First-principles data

Q: What does HSE06 give for an isolated sheet of Zr2SSe3 (on the lattice of Sn2SSe3)?
A: The calculated Eg is 1.26 eV.

Q: What does LDA give for δ′-dititanium nitride (I41/amd) (-3% biaxial strain in the (001) plane)?
A: The calculated Eg is 0.00 eV.

Task: estimate the vdW-DF-cx result for CrFePtPd (Pmm2).
Answer: calculated Eg 0.00 eV

Q: What does BLYP give for InGaSe2 (I222)?
A: The calculated Eg is 0.00 eV.